Computed values

Crystal, Symmetry, System, Method, Remark, Result
HZO, P-4m2, "neutral hafnium-site vacancy, 24-atom simulation cell", r²SCAN, -, net spin moment of the cell 4 μB; largest spin moment on one atom 0.647 μB
zirconium germanate, Cmmm, "(010) surface, d_slab = 10.1 Å", HSE06@PBE, -, calculated band gap 2.47 eV
Mg4ZnO5, R-3m, "substitutional fluorine on the oxygen site (site 3 of 3), 1 in every 20 substituted", PBEsol, -, substitution energy 1.38 eV
TiCrFe2S4, P2/m, -, RPBE, doubtful, density of states within about 0.4 eV of the Fermi level 0.649 states/eV per atom; largest spin moment on one atom 2.937 μB
AuCdSb, F-43m, "(110) surface, d_slab = 7.1 Å", LDA, -, calculated band gap 0.00 eV
SnGe, P6_3/mmc, "(10-10) surface, d_slab = 6.7 Å", PBEsol, -, surface energy 0.56 J/m²
PtAu, R-3m, "(10-10) surface, d_slab = 4.9 Å", PBE, -, surface energy 1.18 J/m²
Hf4C2N, F222, -, PBE, -, density 12.79 g/cm³; mean distance to the nearest neighbour 2.261 Å; mean distance from N to its 6 nearest neighbours 2.304 Å; mean distance from C to its 6 nearest neighbours 2.286 Å